Computed values

Within DFT (LDA), Cu substituting for Ge in NaAlGe in P4/nmm (1 in 8) is found to have a density of states within about 0.4 eV of the Fermi energy of 0.236 states/eV per atom.
In2AsP in P-4m2, tetragonal was studied in DFT (PBEsol), where its unit-cell edge length a equals 4.232 Å and its lattice parameter c equals 17.94 Å.
Hg4TeSe3 in P-43m, cubic was studied in PET-MAD-S 1.6+D3(BJ) (machine-learned potential), where its bulk modulus B_0 equals 46 GPa.
Within MS2, a 2D sheet of Al4TeSeO2 (remark: doubtful) is found to have an electron affinity (EA) of 4.05 eV.
A sheet of 2H-LaBr2 in P63/mmc (4 layers) was studied in PBE+D3(BJ), where its density of states within about 0.2 eV of the Fermi energy equals 1.446 states/eV per atom.
VS2 in R-3m was studied in DFT (r2SCAN), where its computed E_g equals 0.00 eV.
Within r2SCAN+D3(BJ), a 2D sheet of vulcanite (CuTe) (3 layers) is found to have a density of states within about 0.2 eV of the Fermi energy of 0.333 states/eV per atom.
Within DFT (PBEsol), the (100) surface of NiZnAl4 in I422 (9.1 Å film) is found to have an E_vac − E_F of 4.18 eV.
The B_N defect (next to 2 Ti and 4 Zr) in Ti2ZrCN2 in I4mm, tetragonal (1 in 10) was studied in DFT (LDA) (remark: doubtful: it includes the strain energy of another functional's geometry), where its energy of substitution equals 4.19 eV.
Within DFT (PBEsol), a sheet of Ta3SeS5 (remark: doubtful) is found to have a density of states within about 0.4 eV of the Fermi energy of 0.610 states/eV per atom.
Within DFT (PBE), the (101) surface of Mn2B in I4/mcm (6.4 Å film) (remark: doubtful) is found to have an E_vac − E_F of 4.51 eV.
Within DFT (PBE), a thin film exposing the (11-20) face of HfAl (about 8 Å thick, with Mn for the outermost Al) is found to have an E_vac − E_F of 3.35 eV.